crystal	symmetry	system	functional	remark	computed band gap [eV]	lab value
orthorhombic trinickel boride (Ni3B)	Cmcm	-	DFT (LDA)	-	0.00	Ni3B (Pnma): band gap = 0 eV (a metal, no gap)
trigonal InMnGaF6	P312	(11-20) facet, 5.4 Å thick	HISS	-	5.21	-
SrPt2CuGa	I-4m2	-	r2SCAN+SOC	-	0.00	-
SrNiGe2	R-3m	-	r2SCAN+rVV10	-	0.00	-
tetragonal ordered Zr0.25Ti0.75N	I4/mmm	(100) facet, 8.6 Å thick	DFT (LDA)	-	0.00	-
trigonal InAuSb2	P3m1	-	DFT-PBEsol	-	0.00	-
triclinic Ta2Mo9	P-1	(100) facet, 15.5 Å thick	MVS	-	0.00	-
L10 VPt	-	(110) facet, 9.4 Å thick	LDA (VWN)	-	0.00	-
cubic Sr2AgBi	Fm-3m	(110) facet, 14.0 Å thick	PBEsol+D3(BJ)	-	0.00	-
orthorhombic ZrTi5Ga2C2	Amm2	-	HISS	-	0.00	-
cubic Rb2ReCl6	Fm-3m	(111) facet, 17.2 Å thick	HSEsol	not the ground state	2.85	-
SrSiO3	R-3m	-	r2SCANh	-	6.38	-
monoclinic In2Al3GaP4As2	C2	-	DFT-HSE06	-	2.04	-
trigonal Ti3WAl2C2	P3m1	(11-20) facet, 7.5 Å thick	MS-B86bl	-	0.00	-
tetragonal TiRuRhZn	P4mm	(110) facet, 6.5 Å thick	DFT (LDA)	-	0.00	-
orthorhombic IrAlO4	Cmmm	(100) facet, 9.3 Å thick	DFT-HSE06	-	0.00	-
tetragonal Hg2SiS4	I-42m	-	DFT (LDA)	-	0.91	-
MoAlSb	-	slab cut parallel to the (100) plane, thickness ≈ 9 Å, Tl substituted for the outermost Al	DFT-HSE06	-	0.00	-
monoclinic Mg5Se2S2Te	Cm	-	rMGGAC	-	2.80	-
monoclinic Au3Ag2CuIn2	Cm	(010) facet, 6.0 Å thick	DFT-HSE06	-	0.00	-
trigonal Cs2MgFeH6	P-3m1	-	DFT-PBEsol	-	1.33	-
Mg3Ag2Ga9	C2/m	(010) surface, 9.6 Å film	HSE12	-	0.00	-
orthorhombic ordered Sn0.25Ge0.75Te	Cmc21	-	DFT-HSE06	-	0.37	-
tetragonal YRhPO	P4/nmm	(100) facet, 7.8 Å thick	DFT-HSE06	doubtful	0.41	-
Na2CrO4	I-42m	(100) surface, 5.5 Å film	DFT-PBEsol	-	3.05	-
monoclinic SbSeCl	P21/m	two-dimensional structure, layer number N = 1	GW (G₀W₀@PBE)	-	2.43	-
hexagonal ScZr3In3	P63/m	-	MS-PBEl	-	0.00	-
monoclinic Pb2SnBr6	C2/m	-	evGW0@r2SCAN	-	3.10	-
monoclinic La3FeAu	C2/m	(010) facet, 3.8 Å thick	DFT-PBEsol	-	0.00	-
Pt3Ag2	R-3m	(0001) surface, 11.7 Å film	DFT-PBEsol	-	0.00	-
tetragonal MoIr	P4/mmm	(110) facet, 3.9 Å thick	PBEsol+DMFT	-	0.00	bulk MoIr (Pmma): band gap = 0 eV (a metal, no gap)
monoclinic Mg2IrZn2	C2/c	(001) facet, 9.9 Å thick	DFT-HSE06	-	0.00	-